* Ba2RuFeS6 (Fm-3m): WC magnetic moment 0.5 Bohr magnetons per atom
* B5PAs2Sb2 (I-4m2, #119): DFT-PBEsol frequency of the lowest Γ-point optical mode (negative values denote imaginary frequencies) 97.42 cm⁻¹
* NbCo6Cu5 (Cmmm): SevenNet-l3i5 (machine-learned potential) frequency of the lowest Γ-point optical mode (negative values denote imaginary frequencies) 99.14 cm⁻¹
* OsFe2B3 (R32, #155): PBEsol+SOC density of states within about 0.2 eV of the Fermi energy 0.396 states/eV per atom
* NiFe3 (Immm, #71), P = 8 GPa: PBEsol+SOC magnetic moment 2.0 Bohr magnetons per atom
* Hf4InGa (Cmmm): PET-MAD-S 1.6 (machine-learned potential) frequency of the lowest Γ-point optical mode (negative values denote imaginary frequencies) 52.89 cm⁻¹
* zinc hexafluorotitanate (Fm-3m, #225), P = 16 GPa: AM05 theoretical VBM–CBM gap 4.5 eV
* Au5Pd4 (C2/m, #12): DFT-PBEsol E_form -0.1 eV atom⁻¹